First-principles data

Within MS-B86bl, As1 Zr2 in I4/mmm, no. 139 (in the Ti2As lattice) is found to have a density of states within about 0.2 eV of the Fermi energy of 0.462 states/eV per atom.

Hf2MnRh in P4/mmm was studied in r2SCAN-L, where its density of states within about 0.2 eV of the Fermi energy equals 0.253 states/eV per atom.

Al1 N2 Nb4 Zn1 in P-6m2, no. 187 was studied in r2SCAN+D3(BJ)-ATM+SOC, where its density of states within about 0.2 eV of the Fermi energy equals 0.611 states/eV per atom.

Within DFT (LDA), quaternary Heusler MnCoNiSn in F-43m (+1% biaxial strain in the (001) plane) is found to have a density of states within about 0.2 eV of the Fermi energy of 0.928 states/eV per atom, a Fermi velocity averaged over the Fermi surface of 3.096 10⁵ m/s, a spin polarization near the Fermi level of -42.30 % and a maximum site-projected spin moment of 3.311 Bohr magnetons.

Within DFT (LDA), Ca2AuCuP2 in P-6m2 (-0.5% biaxial strain in the (10-10) plane) is found to have a density of states within about 0.2 eV of the Fermi energy of 0.212 states/eV per atom.

Au1 Pd2 in Immm, no. 71 was studied in TM, where its density of states within about 0.2 eV of the Fermi energy equals 1.442 states/eV per atom and its Fermi velocity averaged over the Fermi surface equals 2.754 10⁵ m/s.

Cu1 Pd1 Zn2 in P4/mmm, no. 123 was studied in AM05, where its density of states within about 0.2 eV of the Fermi energy equals 0.347 states/eV per atom and its Fermi velocity averaged over the Fermi surface equals 8.636 10⁵ m/s.

Ir1 Pt1 Rh1 Ti1 in Pmmm, no. 47 (ε_[100] = +1.5%, uniaxial) was studied in WC+SOC, where its density of states within about 0.2 eV of the Fermi energy equals 0.543 states/eV per atom and its Fermi velocity averaged over the Fermi surface equals 4.823 10⁵ m/s.

Ni2 Re1 Ti3 in P4/mmm, no. 123 (ε_[100] = +3%, uniaxial) was studied in vdW-DF-cx, where its density of states within about 0.2 eV of the Fermi energy equals 1.102 states/eV per atom, its strain energy per atom equals 6.672 meV/atom and its uniaxial tensile stress (negative in compression) equals 5.021 GPa.

As1 Br2 Ca1 Cl1 Pb2 in P4/mmm, no. 123 (in the Pb2CaSbBr2Cl lattice) was studied in DFT-PBEsol, where its density of states within about 0.2 eV of the Fermi energy equals 0.128 states/eV per atom.

Zr2Ti2GeSi in P4mm (+2% biaxial strain in the (001) plane, other dimensions held) was studied in DFT (r2SCAN), where its density of states within about 0.2 eV of the Fermi energy equals 0.844 states/eV per atom, its strain energy per atom equals 13.37 meV/atom and its average of the two in-plane principal stresses (tension taken as positive) equals 5.698 GPa.

TiCuAl2 in P4mm was studied in LAK, where its density of states within about 0.2 eV of the Fermi energy equals 0.619 states/eV per atom and its Fermi velocity averaged over the Fermi surface equals 4.150 10⁵ m/s.